We ran r2SCAN+rVV10 on BuPO3H2 adsorbed on bare TiN(100) (molecularly adsorbed at 0.56 per nm²) (remark: at best metastable, as a reacted form is lower in r2SCAN+rVV10) and found that its shortest O-Ti bond length between adsorbate and surface is 2.11 Å, its shortest P-N bond length between adsorbate and surface is 1.66 Å, its largest change in d(P–O) from the free to the adsorbed molecule is 0.247 Å and its largest change in d(P–C) from the free to the adsorbed molecule is 0.041 Å.